PBE run on HfZrO4 (space group R-3m) finished: cell volume per atom = 11.1 Å³/atom
PBE run on MgGe2TeO6 (space group Fm-3m) finished: cell volume per atom = 12.1 Å³/atom